Calculated properties

Calculations on interstitial Si in CaSi (space group Cmcm) with RPBE (remark: the same calculation in r2SCAN missed its lab check on diffusion in compounds; a lower path may exist) yield a migration barrier along the c axis relative to the lowest metastable state on the path of 0.22 eV.